Computed values

GaAlBP3 (P3m1)
functional: TASK
CBM effective mass: 0.35 m_e